Computed values

Formula	Symmetry	System	Theory	Remark	Result	experimental value
Al2SiSe	I-42d	-	DFT-r2SCAN	-	enthalpy of formation -0.37 eV atom⁻¹	-
tetragonal AgTmTe2	-	-	DFT-r2SCAN	-	volumetric mass density 7.63 g/cc; E_hull (compound itself excluded from the hull) 5 meV per atom	density = 7.78 g/cm³ (tetragonal, AgGdTe2 type, X-ray)
ZrFeSbO6	P312, trigonal	-	r2SCAN+U	-	bulk modulus B0 206 GPa	-
SrTe2	I4/mcm	-	perturbation theory (r2SCAN)	-	ε∞ (AMSET input) 8.2	-
NiNbSi2	P4/nmm, tetragonal	-	DFT-r2SCAN	the magnetic order is undecided	magnetization M 0.00 μB per atom	-
KAsTeO6	P312	-	DFT-r2SCAN	-	mean atomic volume 14.7 Å³ per atom	-
VNaRb2OF5	I4mm, tetragonal	-	r2SCAN+U	-	modulus of rigidity (G) 28 GPa; Young's modulus (Y) 71 GPa	-
BaCo2P2O8	P-3, trigonal	-	r2SCAN+U	-	enthalpy of formation -2.44 eV atom⁻¹	-
spinel cadmium thioaluminate	-	-	AMSET without the carriers' screening of phonons (r2SCAN's bands fitted to HSE06's, with spin-orbit coupling)	-	relative contribution of polar optical phonons to hole scattering in the pure crystal at 600 K 87 %; AMSET peak σS² along the most favorable axis divided by σS² along the least favorable axis at equal p-type doping and 600 K 1.0; (S²σ)_max for hole doping along the highest-PF axis (AMSET, T = 600 K) 17.9 μW/(cm K²); AMSET electrical conductivity at 600 K for a hole concentration of 10¹⁹ cm⁻³ 9 S/cm; AMSET-calculated mobility at 600 K for a hole concentration of 10¹⁹ cm⁻³ 5 cm2/V·s	-
AuRb3Ge4	Pmmn, orthorhombic	-	DFT-r2SCAN	-	lattice thermal conductivity along the most conductive direction at 300 K (BTE, r2SCAN) 0.85 W m-1 K-1	-
HgSb2	P1, triclinic	spin polarisation off	r2SCAN+rVV10	-	mean atomic volume 31.7 Å³ per atom	-
CdSr3O4	Pm-3m, cubic	-	r2SCANh	-	theoretical smallest direct gap 2.01 eV; theoretical E_gap with SO coupling 1.85 eV; volumetric mass density 5.69 g/cc; E_hull (compound itself excluded from the hull) 41 meV per atom	-